| Formula | Space group | Case | Functional | Mean U_LR [eV] | Average metal–ligand intersite Hubbard V from linear response [eV] | Fraction of d character at the top of the valence band in PBEsol+U+V [%] |
|---|---|---|---|---|---|---|
| Sc6WO12 | R-3 | element: W | PBEsol+U+V | 3.97 | 1.00 | 2 |
| titanium dioxide-II | Pbcn | element: Ti | PBEsol+U+V | 6.21 | 1.32 | 4 |